## Mg7NiO8 (#123)
r2SCAN+U results
volume: 9.3 Å³ per atom

## Mg15NiO16 (#123)
r2SCAN+U results
volume: 9.3 Å³ per atom

## PaCoSn (F-43m)
r2SCAN results
volume: 21.3 Å³ per atom

## ZnPCl (#194)
r2SCANh results
volume: 21.3 Å³ per atom